DFT (r2SCAN) run on Zn2SiO4 (space group R-3, No. 148) finished: cohesive energy = 4.97 eV per atom